First-principles data

According to GGA-PBEsol, Ti6CP5 [No. 10] has a mean distance between the Ti site and its first-shell neighbors of 2.372 Å. According to GGA-PBE, the lanthanum yttrium titanium oxide LaYTi2O6 [No. 6] has a mean distance between the Ti site and its first-shell neighbors of 2.090 Å.